LDA run on ordered Cs0.2K0.4Na0.4H [C2/m, monoclinic] (remark: doubtful: it includes the strain energy of another functional's geometry) finished: excess enthalpy over a mechanical mixture of C2/m CsK4H5 and C2/m CsNa4H5 = 22.80 meV/atom
r2SCAN run on ordered Cs0.2K0.6Na0.2H [Cm, monoclinic] (remark: doubtful: the cell and its end members may not have kept one structure) finished: excess enthalpy over a mechanical mixture of C2/m CsK4H5 and C2/m CsNa4H5 = 17.36 meV/atom